Computed values

Dion–Jacobson layered perovskite CsBa$_{2}$Ta$_{3}$O$_{10}$ was studied in DFT-r2SCAN, where its per-atom electron population of the occupied Cs(5p) states equals 6.0, its normalized first moment of the occupied Cs 5p projected density of states about the VBM equals -6.16 eV, its per-atom electron population of the occupied Ba(5p) states equals 5.9, its normalized first moment of the occupied Ba 5p projected density of states about the VBM equals -10.16 eV, its per-atom electron population of the occupied Ta(5d) states equals 2.4 and its normalized first moment of the occupied Ta 5d projected density of states about the VBM equals -3.35 eV.
Zr2Au6Zn (C2/m) was studied in DFT-r2SCAN, where its Zr-site V$_{zz}$ equals -3.52 ×10²¹ V/m², its asymmetry parameter η of the Zr EFG tensor equals 0.47, its absolute value of eQV_zz/h at the zirconium nucleus equals 15.0 MHz, its highest ν$_{NQR}$(Zr) equals 4.32 MHz, its Zn-site V$_{zz}$ equals 1.00 ×10²¹ V/m² and its asymmetry parameter η of the Zn EFG tensor equals 0.49.
HfMn$_{3}$Pd$_{12}$ (#123) was studied in DFT-r2SCAN, where its magnetic moment per atom equals 0.00 μ_B/atom.
Rb$_{2}$AgCl$_{3}$F (#71) was studied in r2SCAN+rVV10, where its average volume per atom equals 25.9 Å3/atom.
Within DFT-r2SCAN, Ca$_{5}$LaPt$_{6}$ (#65) is found to have a per-atom electron population of the occupied La(5d) states of 2.3, a DOS-weighted average of E − E$_{F}$ over occupied La 5d states of -3.23 eV, a per-atom electron population of the occupied La(4f) states of 0.2, a DOS-weighted average of E − E$_{F}$ over occupied La 4f states of -2.52 eV, a per-atom electron population of the occupied Pt(5d) states of 9.4 and a DOS-weighted average of E − E$_{F}$ over occupied Pt 5d states of -2.79 eV.
Within DFT-r2SCAN, Sr$_{2}$LaAg$_{6}$ (#191) is found to have an unscreened Drude ħω_p of 3.83 eV, a minimum principal-axis bare plasma energy ħω_p,min of 3.23 eV, an energy of the lowest-lying plasmon of 8.56 eV, a Q$_{LSP}$ (−ε′/ε″) at 633 nm of 0.73, an opaque-surface solar absorptance α$_{sol}$ of 35 % and a light transmittance τ$_{v}$ of a 10 nm layer of 39 %.
Within DFT-r2SCAN, Nb$_{3}$TeS (#11) is found to have an electronic density of states at the Fermi level N(E$_{F}$) of 0.57 per eV per atom.
Cs$_{2}$LiNp$_{3}$S$_{8}$ (#1) was studied in r2SCAN+rVV10, where its Li-site V$_{zz}$ equals 0.046 ×10²¹ V/m², its asymmetry parameter η of the Li EFG tensor equals 0.48, its absolute value of eQV_zz/h at the lithium nucleus equals 0.045 MHz and its highest ν$_{NQR}$(Li) equals 0.023 MHz.
Within DFT-r2SCAN, Y$_{3}$Co$_{2}$Zn$_{4}$ (#12) is found to have a Co-site V$_{zz}$ of -4.10 ×10²¹ V/m², an asymmetry parameter η of the Co EFG tensor of 0.58, an absolute value of eQV_zz/h at the cobalt nucleus of 41.7 MHz and a highest ν$_{NQR}$(Co) of 8.61 MHz.
Within DFT-r2SCAN, La$_{6}$RhO$_{12}$ (#148) is found to have an average electron effective mass of 7.30 m_0.
Within DFT-r2SCAN, the 193Ir Mössbauer spectrum of Ti2FeCoIr2Ga2 (P-4m2) is found to have a mean isomer shift δ with respect to metallic iridium of 0.67 mm/s.
Zr$_{6}$P$_{2}$O (#12) was studied in DFT-r2SCAN, where its bare plasma frequency ω$_{pl}$ equals 2.81 eV, its square root of the mean-square Fermi velocity equals 3.24 ×10⁵ m/s, its product of resistivity and mean free path equals 21.6 ×10⁻¹⁶ Ω m², its minimum plasma frequency equals 1.93 eV, its maximum plasma energy ħω_p equals 3.20 eV and its product of bulk resistivity and mean free path (ρ$_{0λ}$) along the optimal axis equals 17.2 ×10⁻¹⁶ Ω m².
Sr$_{3}$Mn$_{2}$IrO$_{9}$ (#164) was studied in r2SCAN+U, where its enthalpy of formation equals -2.32 eV/atom.
Within DFT-r2SCAN, YMg$_{2}$Si$_{2}$ (#123) is found to have a mean Bader charge on yttrium atoms of 1.64 e, a mean Bader charge on magnesium atoms of 1.43 e and a mean Bader charge on silicon atoms of -2.25 e.
Within r2SCAN shifted to the HSE06 gap, YScS3 (Pnma) is found to have a direct-transition absorption onset at α = 1 × 10⁴ cm⁻¹ of 3.08 eV, a calculated onset–gap separation (E$_{onset}$ − E$_{gap}$) of 0.32 eV, a direct-transition absorption onset at α = 10 × 10⁴ cm⁻¹ of 3.34 eV, a direct optical absorption coefficient α at λ = 589 nm of 0.00 per μm and an ideal PCE at 0.5 μm absorber thickness (direct transitions only) of 3.6 %.
Within r2SCAN+rVV10, Y$_{4}$Bi$_{3}$P (#65) is found to have an Y-4d N(E$_{F}$) per eV per Y atom of 0.16, a Bi-6s N(E$_{F}$) per eV per Bi atom of 0.001, a Bi-6p N(E$_{F}$) per eV per Bi atom of 0.11 and a P-3p N(E$_{F}$) per eV per P atom of 0.055.